First-principles data

* ScAs3Te6 (P21/m): r²SCAN+rVV10 density 5.95 g/cm³, energy above competing phases 60 meV/atom, cohesive energy 3.15 eV/atom
* pentavanadium trisilicide (I4/mcm, tetragonal): r²SCAN density 5.48 g/cm³, energy above competing phases -74 meV/atom, cohesive energy 5.28 eV/atom, states at Fermi level 0.58 per eV per atom [experiment: density = 5.27 g/cm³]
* Ba2SrSeO6 (Fm-3m): r²SCAN+rVV10 density 6.14 g/cm³, energy above competing phases -61 meV/atom, cohesive energy 5.02 eV/atom
* Ag3SbO4 (P-3m1, trigonal): r²SCAN density 6.65 g/cm³, energy above competing phases 158 meV/atom, cohesive energy 3.43 eV/atom
* rock-salt sodium chloride: r²SCAN density 2.20 g/cm³, energy above competing phases -505 meV/atom, cohesive energy 3.28 eV/atom [experiment: density = 2.16 g/cm³ (300 K), cohesive energy = 640 kJ/mol (enthalpy of atomization)]
* perovskite CaMoO3: r²SCAN density 5.16 g/cm³, energy above competing phases 35 meV/atom, cohesive energy 5.86 eV/atom [experiment: density = 5.171 g/cm³ (perovskite type, X-ray cell volume)]
* MnPt4Cu3 (I4/mmm, tetragonal): r²SCAN density 15.48 g/cm³, energy above competing phases 7 meV/atom, cohesive energy 5.04 eV/atom, states at Fermi level 0.41 per eV per atom
* LiSrAsO4 (P6_1, hexagonal): r²SCAN density 4.06 g/cm³, energy above competing phases 12 meV/atom, cohesive energy 4.86 eV/atom
* MnCoGa (P3m1, trigonal): r²SCAN density 8.24 g/cm³, energy above competing phases 68 meV/atom, cohesive energy 3.77 eV/atom, states at Fermi level 0.48 per eV per atom
* CoAs2O6 (P-31m, trigonal): r²SCAN+U+rVV10 density 5.72 g/cm³, energy above competing phases -82 meV/atom
* CrCoIr2 (Pmm2, orthorhombic): r²SCAN density 15.82 g/cm³, energy above competing phases 113 meV/atom, cohesive energy 5.69 eV/atom, states at Fermi level 0.73 per eV per atom
* Cu2ZnIn2S5 (Cm): r²SCAN density 4.63 g/cm³, energy above competing phases 12 meV/atom, cohesive energy 3.58 eV/atom
* MnCoAl5 (Cmcm, orthorhombic): r²SCAN density 4.21 g/cm³, energy above competing phases 14 meV/atom, cohesive energy 4.02 eV/atom, states at Fermi level 0.31 per eV per atom
* AlTi4N3 (P6_3/mmc, hexagonal): r²SCAN density 4.81 g/cm³, energy above competing phases -23 meV/atom, cohesive energy 6.23 eV/atom, states at Fermi level 0.15 per eV per atom [experiment: density = 4.6 g/cm³ (polycrystal, less than 1 vol% TiN)]
* GdCd3 (P6_3/mmc, hexagonal): r²SCAN density 8.68 g/cm³, energy above competing phases -8 meV/atom, cohesive energy 2.11 eV/atom, states at Fermi level 0.45 per eV per atom
* Al2Te2Se (Imm2, orthorhombic): r²SCAN density 4.21 g/cm³, energy above competing phases 28 meV/atom, cohesive energy 3.54 eV/atom
* dolomite-type SrSn(BO3)2: r²SCAN density 4.51 g/cm³, energy above competing phases -22 meV/atom, cohesive energy 6.04 eV/atom
* K2Mg3H8 (C2/m, monoclinic): r²SCAN density 1.40 g/cm³, energy above competing phases 34 meV/atom, cohesive energy 2.27 eV/atom
* Ba3AsN (Pm-3m, cubic): r²SCAN density 5.24 g/cm³, energy above competing phases 76 meV/atom, cohesive energy 3.69 eV/atom
* PrCo2In (Pmma, orthorhombic): PBEsol density 8.44 g/cm³, energy above competing phases 71 meV/atom, states at Fermi level 1.45 per eV per atom
* CaMg2Pd (Cmcm, orthorhombic): r²SCAN density 3.51 g/cm³, energy above competing phases -10 meV/atom, cohesive energy 2.88 eV/atom, states at Fermi level 0.54 per eV per atom
* Sr3(AsO4)2 (R-3m): r²SCAN+rVV10 density 5.04 g/cm³, energy above competing phases -174 meV/atom, cohesive energy 5.26 eV/atom
* lead aluminate (Ama2, orthorhombic): r²SCAN density 5.42 g/cm³, energy above competing phases 6 meV/atom, cohesive energy 5.77 eV/atom [experiment: PbAl2O4 (P21): density = 5640 kg/m³]
* Ag3V4O12 (C2): r²SCAN+U density 4.34 g/cm³, energy above competing phases 27 meV/atom, states at Fermi level 0.30 per eV per atom